First-principles data

r2SCAN predicts that TiEu3O6 [Cmc21] has a magnetisation of 1.49 T and a spin polarisation at Fermi level of 100 %. r2SCAN gives CoMnVSi [F-43m] a magnetisation of 0.26 T and a spin polarisation at Fermi level of 100 %. r2SCAN gives MnCo2Ru [P4/mmm] a magnetisation of 0.20 T and a spin polarisation at Fermi level of -78 %. r2SCAN gives EuMgF4 [Cmcm] a magnetisation of 1.01 T. r2SCAN gives ZnAu2Sr5 [I4/mcm] a magnetisation of 0.003 T and a spin polarisation at Fermi level of -10 %. r2SCAN predicts that CaSr9Ba2 [P4/mmm] has a magnetisation of 0.034 T and a spin polarisation at Fermi level of -16 %. r2SCAN gives NaRuP2O7 [C2] a magnetisation of 0.095 T. r2SCAN predicts that Y3Ag2In4 [C2/m] has a magnetisation of 0.041 T and a spin polarisation at Fermi level of 26 %.